crystal & space group & method & remark & energy of mixing ΔE_mix (reference states: PbZrS3 and PbHfS3, both in space group Pnma) [meV per atom] \\
\hline
Pb2HfZrS6 & Pmc2_1 & DFT (PBE) & doubtful: it includes the strain energy of another functional's geometry & 0.428 \\